[PBEsol] defect chalcopyrite HgAl2Se4 (space group No. 82): unit-cell parameter a = 5.736 Å, unit cell dimension c = 10.78 Å, theoretical density = 5.340 g/cc, mean nearest-neighbour distance = 2.444 Å, minimum first-shell coordination distance d_min of Se = 2.407 Å, distance from selenium to the furthest atom in its first coordination sphere = 2.658 Å; vs observed: a = 5.708, c = 10.74 Å (defect chalcopyrite, 298 K); HgAl2Se4 (spinel, Fd-3m): density 6.06 g/cm³ (metastable high-pressure phase, X-ray density)
[PBEsol] gold (space group No. 139): unit-cell parameter a = 3.455 Å, unit cell dimension c = 2.874 Å, theoretical density = 19.07 g/cc, mean nearest-neighbour distance = 2.834 Å; vs observed: Au (Fm-3m): density 19.302 g/cm³ (calculated from unit cell, X-ray)
[PBEsol] HfZr2GeO8 (space group No. 115), at a pressure of 8 GPa: unit-cell parameter a = 3.477 Å, unit cell dimension c = 10.30 Å, theoretical density = 7.489 g/cc, mean nearest-neighbour distance = 1.999 Å, minimum first-shell coordination distance d_min of Ge = 1.952 Å, distance from germanium to the furthest atom in its first coordination sphere = 1.952 Å
[PBE] V3Fe2CoSn3 (space group No. 190): unit-cell parameter a = 7.050 Å, unit cell dimension c = 6.533 Å